First-principles data

r2SCAN meta-GGA run on θ-alumina, complex of Mg substituting for Al and Si substituting for Al (MgAl–SiAl), charge 0, C1 symmetry, atom: the defect's Si, with 4 O as neighbours finished: on-site force constant along the stiffest axis (all other atoms fixed) = 52.2 eV/Å², on-site force constant along the intermediate principal axis (all other atoms fixed) = 43.7 eV/Å², lowest eigenvalue of the single-atom Hessian (all other atoms frozen) = 36.7 eV/Å²
r2SCAN meta-GGA run on cubic diamond (carbon), complex of substitutional S and interstitial C (S_C–C_i), charge +2, C1 symmetry, atom: the defect's C, with 3 C and 1 S as neighbours finished: on-site force constant along the stiffest axis (all other atoms fixed) = 93.3 eV/Å², on-site force constant along the intermediate principal axis (all other atoms fixed) = 47.0 eV/Å², lowest eigenvalue of the single-atom Hessian (all other atoms frozen) = 31.1 eV/Å²
r2SCAN meta-GGA run on germanium (Ge), complex of substitutional N and interstitial O (N_Ge–O_i), at the measured lattice, charge +1, Cs symmetry, atom: the defect's O, with 2 Ge as neighbours finished: on-site force constant along the stiffest axis (all other atoms fixed) = 38.6 eV/Å², on-site force constant along the intermediate principal axis (all other atoms fixed) = 6.76 eV/Å², lowest eigenvalue of the single-atom Hessian (all other atoms frozen) = 0.87 eV/Å²
r2SCAN meta-GGA run on 4H-silicon carbide (P63mc), complex of vanadium substituting for Si and interstitial C, 4H polytype, charge 0, Cs symmetry, atom: the defect's C, with 1 C, 1 Si and 1 V as neighbours finished: on-site force constant along the stiffest axis (all other atoms fixed) = 68.2 eV/Å², on-site force constant along the intermediate principal axis (all other atoms fixed) = 23.8 eV/Å², lowest eigenvalue of the single-atom Hessian (all other atoms frozen) = 8.34 eV/Å²
r2SCAN meta-GGA run on monoclinic HfO2 (P21/c), Li on Hf's site, charge -3, C1 symmetry, atom: the defect's Li, with 4 O as neighbours finished: on-site force constant along the stiffest axis (all other atoms fixed) = 4.14 eV/Å², on-site force constant along the intermediate principal axis (all other atoms fixed) = 2.27 eV/Å², lowest eigenvalue of the single-atom Hessian (all other atoms frozen) = 1.51 eV/Å²
r2SCAN meta-GGA run on ordered Hf0.5Zr0.5O2 (Pc), complex of Mg substituting for Hf and N substituting for O (MgHf–NO), polar orthorhombic phase, Hf and Zr in alternate (001) planes, charge +2, at a 3-fold site of O, C1 symmetry, atom: the defect's N, with 2 O, 1 Mg and 1 Hf as neighbours finished: on-site force constant along the stiffest axis (all other atoms fixed) = 43.7 eV/Å², on-site force constant along the intermediate principal axis (all other atoms fixed) = 28.0 eV/Å², lowest eigenvalue of the single-atom Hessian (all other atoms frozen) = 6.93 eV/Å²